DFT results

Ca2Cu3Ga2 [C2/m, monoclinic], Zn_Ga defect, 1 in 8 / r2SCAN+SOC (remark: doubtful: it includes the strain energy of another functional's geometry) / ΔE_sub: 0.47 eV
Ti2GeN [P63/mmc], Bi substituting for Ti, 25% Bi / PBEsol / DOS within ~0.4 eV of E_F: 0.504 states/eV per atom
Li2SiSe2S [Cmc21, orthorhombic] / PBEsol / formation energy per atom: -0.92 eV/atom
Ru3PtPd2Si3 [Pm, monoclinic] / BEEF-vdW / DOS within ~0.4 eV of E_F: 0.696 states/eV per atom